{"formula": "Ca3Zn2O5", "sg": "Cmc2_1", "xc": "r2SCAN", "mass density [g cm⁻³]": 4.21, "decomposition energy (negative if stable) [meV/atom]": 23, "cohesive energy per atom [eV/atom]": 4.90}
{"formula": "SrAcFe3O7", "sg": "P2_1", "xc": "r2SCAN", "mass density [g cm⁻³]": 5.48, "decomposition energy (negative if stable) [meV/atom]": 26, "cohesive energy per atom [eV/atom]": 5.67}
{"formula": "Ir2Si3", "sg": "P-3m1", "xc": "r2SCAN", "mass density [g cm⁻³]": 10.74, "cohesive energy per atom [eV/atom]": 6.10, "total DOS at the Fermi energy [per eV per atom]": 0.176}
{"formula": "Ca2SiO4 (dicalcium silicate)", "sg": "P-3m1", "xc": "r2SCAN", "mass density [g cm⁻³]": 3.16, "decomposition energy (negative if stable) [meV/atom]": 130, "cohesive energy per atom [eV/atom]": 6.08, "experiment": "density = 2.96 g/cm³ (α, 1773 K, X-ray powder diffraction)"}
{"formula": "MgAuInS2", "sg": "P2_1/m", "xc": "r2SCAN+rVV10", "mass density [g cm⁻³]": 6.32, "decomposition energy (negative if stable) [meV/atom]": 73, "cohesive energy per atom [eV/atom]": 3.80, "total DOS at the Fermi energy [per eV per atom]": 0.07}
{"formula": "Cu2GeSb2S6", "sg": "P-42m", "xc": "optB86b-vdW", "mass density [g cm⁻³]": 4.06, "decomposition energy (negative if stable) [meV/atom]": 102}
{"formula": "LaNdAl2O6", "sg": "I-42m", "xc": "r2SCAN", "mass density [g cm⁻³]": 6.69, "decomposition energy (negative if stable) [meV/atom]": 4}
{"formula": "Bi2Fe2O5", "sg": "I4/mmm", "xc": "r2SCAN+U+rVV10", "mass density [g cm⁻³]": 7.88, "decomposition energy (negative if stable) [meV/atom]": 232}
{"formula": "Os2Si", "sg": "Cmcm", "xc": "r2SCAN", "mass density [g cm⁻³]": 17.13, "cohesive energy per atom [eV/atom]": 7.09, "total DOS at the Fermi energy [per eV per atom]": 0.482}
{"formula": "Cu3PdO4", "sg": "Cmmm", "xc": "r2SCAN+U", "mass density [g cm⁻³]": 6.67, "decomposition energy (negative if stable) [meV/atom]": 10}
{"formula": "DyPtAu", "sg": "Cmcm", "xc": "r2SCAN", "mass density [g cm⁻³]": 15.32, "decomposition energy (negative if stable) [meV/atom]": 13, "total DOS at the Fermi energy [per eV per atom]": 0.33}
{"formula": "Sr4CoN3", "sg": "C2/m", "xc": "r2SCAN", "mass density [g cm⁻³]": 4.16, "decomposition energy (negative if stable) [meV/atom]": 9, "cohesive energy per atom [eV/atom]": 3.96, "total DOS at the Fermi energy [per eV per atom]": 0.12}